Simulation summary

Task: estimate the r²SCAN result for Y6Cu16Zn7 [Fm-3m].
Answer: bulk modulus 100 GPa

Task: estimate the PBEsol result for ThSiS4 [P21/c].
Answer: bulk modulus 73 GPa